## AlN [P63mc], recoiling Al atom, wurtzite structure, bonded to 4 N, 192-atom cell at 0 K, kicked along [-0.7 1 -0.3 0.12], 50° from pointing at a bonded neighbour, on a line that passes 0.8 Å from the Al atom 3.0 Å ahead, one trajectory after a recoil of 39.1 eV
r²SCAN molecular dynamics results
elapsed time t at peak PE: 64.2 fs
PKA displacement at the potential energy maximum: 3.55 Å
shortest Al-Al interatomic distance in the supercell during the trajectory: 1.63 Å
shortest Al-N interatomic distance in the supercell during the trajectory: 1.43 Å
shortest N-N interatomic distance in the supercell during the trajectory: 2.23 Å

## aluminium oxide, Al primary knock-on atom (PKA), α-Al2O3 structure type, 6 coordinating O atoms, supercell of 190 atoms at 0 K, launched along [1 -0.81 -0.19 -0.49] with 56.3 eV of kinetic energy, 39° from the vector to a coordinating atom, Al atom 3.1 Å ahead lying 0.7 Å off the recoil line, individual trajectory
r²SCAN molecular dynamics results
elapsed time t at peak PE: 66.6 fs
PKA displacement at the potential energy maximum: 3.41 Å
shortest Al-Al interatomic distance in the supercell during the trajectory: 1.57 Å
shortest Al-O interatomic distance in the supercell during the trajectory: 1.31 Å
shortest O-O interatomic distance in the supercell during the trajectory: 1.87 Å

## silicon nitride, N primary knock-on atom (PKA), β-Si3N4 type, PKA site: off 3-fold axes, CN = 3 (Si), cell: 182 atoms, 0 K, PKA direction: [-0.17 0.03 0.14 1], angle to a PKA→neighbor bond vector = 56°, impact parameter b = 1.4 Å for Si at 1.0 Å along the recoil direction, E_PKA = 20.6 eV, one trajectory
r²SCAN molecular dynamics results
elapsed time t at peak PE: 84.9 fs
PKA displacement at the potential energy maximum: 4.74 Å
shortest N-N interatomic distance in the supercell during the trajectory: 1.45 Å
shortest N-Si interatomic distance in the supercell during the trajectory: 1.49 Å
shortest Si-Si interatomic distance in the supercell during the trajectory: 2.42 Å

## Si2N2O, recoiling O atom, sinoite structure, axes c < b < a, bonded to 2 Si, 200-atom cell at 0 K, kicked along [-0.25 0.08 -1], 75° from pointing at a bonded neighbour, on a line that passes 0.5 Å from the Si atom 4.8 Å ahead, one trajectory after a recoil of 10.9 eV
r²SCAN molecular dynamics results
elapsed time t at peak PE: 54.5 fs
PKA displacement at the potential energy maximum: 2.55 Å
shortest N-N interatomic distance in the supercell during the trajectory: 2.63 Å
shortest N-O interatomic distance in the supercell during the trajectory: 1.38 Å
shortest N-Si interatomic distance in the supercell during the trajectory: 1.65 Å
shortest O-O interatomic distance in the supercell during the trajectory: 2.25 Å